Computed values

Compound	Symmetry	Theory	Remark	Energy of mixing ΔE<sub>mix</sub> (reference states: BeH<sub>2</sub> and BeF<sub>2</sub>, both in space group I-42d) [meV atom⁻¹]
BeFH	I2<sub>1</sub>2<sub>1</sub>2<sub>1</sub>, no. 24	B1WC	-	62.27
Be<sub>2</sub>F<sub>3</sub>H	C2, no. 5	LAK	doubtful: it includes the strain energy of another functional's geometry	24.44